Formula & Symmetry & Case & Functional & Remark & Result \\
\hline
gaseous RuOCl3 & - & name: trichlorooxoruthenium & ωB97X-D3(BJ) & - & largest angle subtended at Ru by Cl and O 119 ° \\
aqueous [In(OH)3-OSi(OH)3]⁻ & - & before any attack on the bond shown by the dash & ωB97M-V/SMD//B3LYP-D4 & continuum solvation is poor at so high a charge & In-O Wiberg bond order (bond to the leaving group) 0.47; partial charge on the central In from IAO population analysis 1.62 e; leaving O atom charge (IAO) -1.09 e; highest occupied orbital eigenvalue ε$_{H}$ -10.406 eV; lowest virtual orbital energy ε$_{L}$ (possibly a diffuse state) 0.214 eV \\
non-crystalline HfO$_{2}$ with 6.7 surface OH groups per square nanometer & - & reaction [C6H5S]* + HfCp(NMe2)3 → NMe2* + [C6H5S]Hf(C5H5)(NMe2)2 (HfCp(NMe2)3 = (cyclopentadienyl)tris(dimethylamido)hafnium) at a full inhibitor layer of benzenethiol (bound by PhSH + OH* → C6H5S* + H2O; 4.2 per nm²), less one molecule per cell,, 1.19 nm² cell & ωB97M-V//r²SCAN+rVV10 & not checked against measurements; from a constrained structure, not a true saddle; one patch of a glass that a learned potential made & transition-state level, with the zero of energy at the separated reactants 0.42 eV; activation barrier relative to the adsorbed state 1.52 eV \\
Hf$_{0.5}$Zr$_{0.5}$O$_{2}$ (Pca2₁) doped with Ge at 6.25% of the cation sublattice & - & clamped to the polar phase's (111) plane at -2% biaxial strain, in its own lowest orientation, one quasi-random Hf15Zr15Ge2O64 cell & PBEsol & not checked against measurements & relative energy (polar Pca2_1 film = 0) 0.0 meV per formula unit \\
diamond cubic Si & Fd-3m & Au on Si's site next to interstitial F, charge 0, spin 1, about Cs symmetry, nucleus: Si with 4 Si at 2.34 to 2.36 Å, 3.74 Å from the atom with the most spin & r²SCAN on HSE06 geometries & the ground state is unsure & integrated spin magnetization in the atom's Voronoi volume 0.044 electrons \\
breakdown of CH$_{3}$N(CH)NH$_{2}$ already adsorbed on cobalt (0001) into CH$_{3}$NCH* and NH$_{2}$* & - & - & optB88-vdW//rev-vdW-DF2 & not checked against measurements & reaction energy at infinite separation of the adsorbed species -1.62 eV \\
CsRu$_{2}$As$_{2}$ & No. 139 & r2SCAN structure & PBEsol + Boltzmann transport with a constant relaxation time & the same calculation in r2SCAN missed its lab check on Hall coefficients for a constant mean free path; so anisotropic that a polycrystal's value can lie far from the mean & 295 K ordinary Hall coeff. (low field, B along a, − for electrons, + for holes) 0.762 ×10⁻¹⁰ m³/C; low-field ordinary Hall coefficient R$_{H}$ at 295 K for B ∥ c 2.36 ×10⁻¹⁰ m³/C; ordinary ⟨R$_{H}$⟩ (295 K, B → 0, orientation average) 1.30 ×10⁻¹⁰ m³/C \\
clean ruthenium (0001) surface & - & ordered monolayer of the thiol C8H18S (R-SH → RS* + ½ H2, R = octyl) & r²SCAN+rVV10 on rev-vdW-DF2 geometries & not checked against measurements; a small difference, which magnifies errors & reaction energy per additional molecule as coverage goes from 3.97 to 4.54 nm⁻² (negative if favourable) -2.7 eV; reaction energy per additional molecule as coverage goes from 4.54 to 5.29 nm⁻² (negative if favourable) -2.7 eV \\